{"compound": "Mn₂Ca₂N", "space_group": "P4/mmm", "system": "ε_biax = -0.5% in the (001) plane", "method": "r2SCAN+rVV10", "remark": "doubtful: differences from other cells or methods may come from unequal k-meshes, smearings or other settings", "maximum local spin moment [μ_B]": 4.171}
{"compound": "Y3TaO7", "space_group": "Cmcm", "system": "on the lattice of Sc3TaO7", "method": "DFT (PBEsol)", "average nearest-neighbor distance ⟨dNN⟩ [angstrom]": 2.035, "mean first-shell distance at the Y site [angstrom]": 2.237}